Computed values

A hydroxyl's O at interstitial H (charge +1) in amorphous Ga-Zn oxide (Ga:Zn = 1:1) was studied in LAK with a full core hole on r2SCAN geometries (remark: such values missed their lab check; a learned potential made the glass; some sites include a lasting rearrangement of the glass), where its shift of the centroid of the O K-edge absorption (relative to the same atom without the defect, mean over the 9 sites where it's bonded to 1 Ga and 2 Zn) equals 0.88 eV and its shift of the centroid of the O K-edge absorption (relative to the same atom without the defect, mean over the 5 sites where it's bonded to 3 Zn) equals 0.89 eV.

The O atom (of those within 4 Å) whose 1s level changes most at an O vacancy (charge 0) in amorphous oxide with a metal composition of In:Ga:Zn = 1:1:4 was studied in LAK with a full core hole on r2SCAN geometries (remark: such values missed their lab check; a learned potential made the glass; some sites may ionize in a larger cell; some sites include a lasting rearrangement of the glass), where its shift of the centroid of the O K-edge absorption (relative to the same atom without the defect, mean over the 3 sites where it's bonded to 1 In, 1 Ga and 2 Zn) equals -0.12 eV and its shift of the centroid of the O K-edge absorption (relative to the same atom without the defect, mean over the 5 sites where it's bonded to 4 Zn) equals -0.16 eV.

Within r2SCAN with a full core hole, the O atom (of those within 4 Å) whose 1s level changes most at an O vacancy (charge 0) in amorphous In-Ga-Zn oxide (In:Ga:Zn = 2:1:1) (remark: such values missed their lab check; a learned potential made the glass; some sites may ionize in a larger cell; some sites include a lasting rearrangement of the glass) is found to have a shift of the centroid of the O K-edge absorption (relative to the same atom without the defect, mean over the 3 sites where it's bonded to 4 In) of -0.04 eV and a shift of the centroid of the O K-edge absorption (relative to the same atom without the defect, mean over the 3 sites where it's bonded to 1 In, 1 Ga and 2 Zn) of 0.01 eV.

Within r2SCAN with half a core hole, the O atom (of those within 4 Å) whose 1s level changes most at an O vacancy (charge 0) in a-GaZnO (Ga:Zn = 5:1) (remark: such values missed their lab check; a learned potential made the glass; some sites include a lasting rearrangement of the glass) is found to have a shift of the centroid of the O K-edge absorption (relative to the same atom without the defect, mean over the 7 sites where it's bonded to 3 Ga) of -0.13 eV and a shift of the centroid of the O K-edge absorption (relative to the same atom without the defect, mean over the 3 sites where it's bonded to 3 Ga and 1 Zn) of -0.16 eV.

Within r2SCAN with half a core hole, the O atom (of those within 4 Å) whose 1s level changes most at an O vacancy (charge +2) in amorphous oxide with a metal composition of In:Ga:Zn = 1:4:1 (remark: such values missed their lab check; a learned potential made the glass; most sites include a lasting rearrangement of the glass) is found to have a shift of the centroid of the O K-edge absorption (relative to the same atom without the defect, mean over the 3 sites where it's bonded to 1 Ga and 2 Zn) of 0.07 eV, a shift of the centroid of the O K-edge absorption (relative to the same atom without the defect, mean over the 3 sites where it's bonded to 2 In and 2 Ga) of -0.34 eV, a shift of the centroid of the O K-edge absorption (relative to the same atom without the defect, mean over the 5 sites where it's bonded to 1 In and 2 Ga) of 0.16 eV and a shift of the centroid of the O K-edge absorption (relative to the same atom without the defect, mean over the 3 sites where it's bonded to 1 In, 1 Ga and 1 Zn) of -0.31 eV.